* m-HfO2, Mg(Hf)-Mg(Hf): HSE06 defect magnetic moment μ in the q = -2 state 0 Bohr magnetons